crystal & system & functional & remark & result \\
\hline
a free-standing (101) film of 5 cation layers cut from tetragonal (P42/nmc) HfO2 & indexed on a 3.6 × 3.6 × 5.2 Å cell, at +3% biaxial strain, bare, held to its symmetry & r²SCAN+rVV10 & not checked against measurements; keeps its phase only while its symmetry is held & mean interplanar spacing of cation planes 1 and 2 over both film surfaces, indexed from each surface inwards 2.804 angstrom; mean interplanar spacing of cation planes 2 and 3 over both film surfaces, indexed from each surface inwards 2.837 angstrom \\
a free-standing (001) film of 6 cation layers cut from tetragonal (P42/nmc) ZrO2 & indexed on a 3.6 × 3.6 × 5.2 Å cell, with 2 HCl taken up on each face per 26 Å² cell & r²SCAN+rVV10 & not checked against measurements & mean interplanar spacing of cation planes 1 and 2 over both film surfaces, indexed from each surface inwards 2.569 angstrom; mean interplanar spacing of cation planes 2 and 3 over both film surfaces, indexed from each surface inwards 2.603 angstrom; mean interplanar spacing of cation planes 3 and 4 over both film surfaces, indexed from each surface inwards 2.603 angstrom \\
m-Hf$_{0.5}$Zr$_{0.5}$O$_2$ (111) slab in vacuum (P21/c, 5 cation layers) & Hf and Zr in alternate planes, with 1 NH3 taken up on each face per 49 Å² cell & r²SCAN+rVV10 & not checked against measurements & mean interplanar spacing of cation planes 1 and 2 over both film surfaces, indexed from each surface inwards 2.824 angstrom; mean interplanar spacing of cation planes 2 and 3 over both film surfaces, indexed from each surface inwards 2.832 angstrom \\
unsupported ZnO(110) film (NaCl structure, Fm-3m, 7 cation layers) & bare & r²SCAN+rVV10 & not checked against measurements; it may have no barrier to the lower form; only metastable & mean interplanar spacing of cation planes 1 and 2 over both film surfaces, indexed from each surface inwards 1.297 angstrom; mean interplanar spacing of cation planes 2 and 3 over both film surfaces, indexed from each surface inwards 1.623 angstrom; mean interplanar spacing of cation planes 3 and 4 over both film surfaces, indexed from each surface inwards 1.479 angstrom \\